Computed values

According to HSE06, a Si dangling bond (backed by two Si and one O) with B in place of the Si near the interface of SiO2 on Si0.75Ge0.25(001) strained to Si (0.8 Å into the Si0.75Ge0.25 from interface 2) (remark: one site in one model) has a net spin moment (charge state 0) of 0.00 μB, a length of the B atom's shortest bond, to O (charge state 0) of 1.341 Å and an intrinsic atomic orbital (IAO) charge of the B atom (charge state 0) of 0.06 e.
At the r2SCAN on HSE06 geometries level, the complex formed by a substitutional C impurity at the O site and a substitutional Ti impurity at the Zr site in m-ZrO2 (charge +1, spin 1/2, on the O site with 3 Zr at a mean 2.09 Å, about C1 symmetry, nucleus: C with 1 O at 1.37 Å, 1 Ti at 1.97 Å and 2 Zr at 2.39 to 2.69 Å, part of the defect and with the most spin) (remark: this charge is never the stable one) shows a net spin on the atom (in its Voronoi cell) of 0.585 electrons.
At the harmonic transition-state theory on optB88-vdW//rev-vdW-DF2 level, hydrogen loss from adsorbed CH3N (CH3N* → CH2N* + H*) on the Ni/Si-terminated NiSi(010) slab with bulk axes b < a < c (remark: the same calculation in rev-vdW-DF2 missed its lab check on barriers; the barrier may be too low, as DFT didn't follow the whole path) shows a log10 of the forward rate constant in s⁻¹ (200 °C) of 0.3, a log10 of the forward rate constant in s⁻¹ (300 °C) of 2.4, a log10 of the forward rate constant in s⁻¹ (400 °C) of 4.0 and a log10 of the backward rate constant in s⁻¹ (300 °C, per site at unit coverages) of 6.4.
According to DD-PBE0 on HSE06 geometries, the complex formed by a substitutional C impurity at the Si site and a substitutional Ti impurity at the Si site in beta-Si3N4 (charge -1, spin 1/2, about Cs symmetry, nucleus: Si with 4 N at 1.68 to 1.76 Å, 3.01 Å from the atom with the most spin, mean of 2 alike) has a net spin on the atom (in its Voronoi cell) of 0.009 electrons.
According to DD-PBE0 on HSE06 geometries, a substitutional Si impurity at the P site in ZB InP (charge 0, spin 1/2, about Cs symmetry, nucleus: P with 4 In at 2.56 to 2.57 Å, 4.2 Å from the atom with the most spin, mean of 2 alike) (remark: sensitive to the k-mesh; the isotropic part lacks core polarization) has an isotropic ³¹P hyperfine coupling a of 13.0 MHz and an axial ³¹P hyperfine coupling b (A∥ = a + 2b) of 20.3 MHz.
At the r2SCAN+rVV10 level, the band of the bend of CH bonded to two C and Ru (mixed with the C-C stretch of CH bonded to two C and Ru; the highest in wavenumber of 6 such; 2 modes per cell) at the reacting site after the step RuCp2 → Ru(C5H5)* + C5H5* on clean (110) surface of tungsten (slab model with a cell area of 1.1 nm²) (remark: the product may have lower forms) shows a share of the named motion in the band of 59 %.
According to ωB97X-D3(BJ), gaseous Ge(dmae)2 (name: bis(2-dimethylaminoethoxo)germanium) has a zero-point energy of 7.950 eV.
At the HSE06 on r2SCAN geometries level, an O atom (bonded to 2 Ga and 1 Zn; 3.52 Å from the defect) at interstitial H (charge -1; as H on metal; nearest metals Zn at 1.7 Å, Ga at 1.8 Å, In at 2.6 Å, Ga at 3.0 Å and Zn at 3.0 Å) in In-Ga-Zn oxide (amorphous, 2:1:3 metal atomic ratio) (remark: such values missed their lab check; a learned potential made the glass; usually not the lowest form at this charge) shows a quadrupole coupling C_Q of ¹⁷O of 4.07 MHz.
According to ωB97M-V/SMD//B3LYP-D4, the breaking of the Si–O bond of Si(OH)2–O by H3PO4 accompanied by H3O⁺ in aqueous solution, in the Si(OH)2O(SiH2O)2 ring representing strained SiO2 (reactants plus 3 explicit H2O, preformed etchant complex conc. 1 M, associative mechanism) (remark: this method missed its lab check) has a Gibbs energy of the reactant complex relative to the separated reactants (25 °C) of 31.1 kJ/mol, a Gibbs energy of the first transition state relative to the separated reactants (Si-O forms, 25 °C) of 62.4 kJ/mol, a Gibbs energy of the first intermediate relative to the separated reactants (adduct, 25 °C) of 53.8 kJ/mol, a Gibbs energy of the second transition state relative to the separated reactants (2 H transfers, 25 °C) of 69.9 kJ/mol, a Gibbs energy of the second intermediate relative to the separated reactants (adduct, 25 °C) of 57.9 kJ/mol and a Gibbs energy of the third transition state relative to the separated reactants (Si-O breaks and 2 H transfers, 25 °C) of 71.6 kJ/mol.
According to CCSD(T)//ωB97X-D3(BJ), the gas-phase ligand exchange PtH2(CH3)Cp + BH3 → PtH3Cp + BH2CH3 (remark: not checked against measurements; a lower saddle may exist; part of the path wasn't followed, so the barrier may be higher; its basis overbinds saddles with such heavy atoms, so the barrier is probably too low) has a transition-state enthalpy at 298 K (relative to the separated reactants, singlet path) of 69.4 kJ/mol.
At the DD-RSH-CAM level, Si on As's site in Al2SbAs in P-4m2 (an ordered alloy) (remark: this method missed its lab check) shows a highest stable charge of 0.00 e and a lowest stable charge of -1 e.
At the transition-state theory on r2SCAN+rVV10 level, the etch step (*NH)(*O)SiF2 + HF(g) → (*O)SiF3···*NH2 (HF adding across the Si-N back bond; once the site has reacted with 1 HF) on amorphous Si2N2O with NH2, OH and NH surface densities of 1.7, 3.4 and 3.4 nm⁻², respectively (on the Si atom with Si–F (1.58, 1.60 Å), Si–O (1.62 Å) and Si–N (1.68 Å) bonds in the starting structure, 1.18 nm² per cell) (remark: this method missed its lab check on barriers; a higher saddle may lie on the way; its edge-sharing tetrahedra may be unusually reactive; one patch of a glass that a learned potential made; one site of one small amorphous model; the surface is metastable, as it has a lower form) shows a log10 of the rate constant of crossing the barrier in s⁻¹ (from the adsorbed state, 25 °C) of -11.4, a log10 of the rate constant of crossing the barrier in s⁻¹ (from the adsorbed state, 250 °C) of -1.3 and a log10 of the rate constant of crossing the barrier in s⁻¹ (from the adsorbed state, 600 °C) of 4.1.